Crystal, System, Functional, Remark, Stable charge q between the valence and conduction band edges of a-InGaZnO₄ [e]
an O vacancy with added 2 F near the interface of amorphous SiO2 on amorphous InGaZnO4, 6.4 Å into the amorphous InGaZnO4 from interface 1, DFT (r2SCAN), one site in one model; shallow levels aren't counted, 0.00